Computed values

Crystal & System & Theory & new Ga-Cl bond length in the product [Å] \\
\hline
GaN(10-10), with one NH2 on each top Ga and one H on each top N & etch step *Ga + *NH2 + HCl(g) + H2O(g) → *Ga-Cl + H2O(g) + NH3(g) (HCl turning NH2 into NH3, with H2O as the proton's relay), 0.99 nm² cell & r²SCAN+rVV10 & 2.24 \\